First-principles data

compound; symmetry; method; result
C₂₀H₂₈MgNa₂O₂₆; C2/m; r2SCAN+rVV10; "slope of Eg versus pressure -282 meV/GPa; calculated band gap volume deformation potential 5.23 eV; calculated derivative of the smallest direct gap with respect to ln V 5.25 eV; B 18.5 GPa"
W₂NiIr; Pmm2; r²SCAN; "reflectance trough wavelength 490 nm; dip reflectance 53 %"
MnCr₂MoO₈; Cmmm; r²SCAN; "mean Mn spin magnetic moment including the spin polarization it induces 3.44 μB; mean Cr spin magnetic moment including the spin polarization it induces 2.77 μB"
Ag₃AuSn₆; P2₁/c; r²SCAN; "ωp 4.68 eV; Fermi velocity vF (rms) 6.68 ×10⁵ m/s; resistivity–mean free path product (ρλ) 16.1 ×10⁻¹⁶ Ω m²; min. plasma freq. 4.48 eV; ωp,max 4.94 eV; electrical resistivity times electron mean free path (ρ·λ) for transport along the best axis 14.2 ×10⁻¹⁶ Ω m²"
KAg₂SbBr₈; P1̄; r2SCAN+rVV10; "number of 3p electrons per potassium atom in filled states 6.0; centre of gravity of the occupied K 3p states with respect to the Fermi energy -13.16 eV; number of 4d electrons per silver atom in filled states 9.8; centre of gravity of the occupied Ag 4d states with respect to the Fermi energy -3.22 eV; number of 5s electrons per antimony atom in filled states 1.7; centre of gravity of the occupied Sb 5s states with respect to the Fermi energy -9.22 eV"
Zr₈N₇; C2/m; r²SCAN; "shear modulus G 134 GPa; modulus of elasticity 338 GPa; ν 0.26; density 7.11 g/cc; B 237 GPa; Ranganathan–Ostoja-Starzewski anisotropy index 0.14"
La₂YAu; Imm2; r²SCAN; "volume-normalized absorption cross section of a small nanosphere in water (400–700 nm) 20 μm²/μm³; volume-normalized absorption cross section of a small nanosphere in water (700–1350 nm) 5.4 μm²/μm³"
La₃PdGe₂; Pnma; r²SCAN; "La 5d projected DOS at the Fermi level (states/eV per La atom) 0.48; La 4f projected DOS at the Fermi level (states/eV per La atom) 0.045; Pd 4d projected DOS at the Fermi level (states/eV per Pd atom) 0.11; Ge 4s projected DOS at the Fermi level (states/eV per Ge atom) 0.008; Ge 4p projected DOS at the Fermi level (states/eV per Ge atom) 0.16"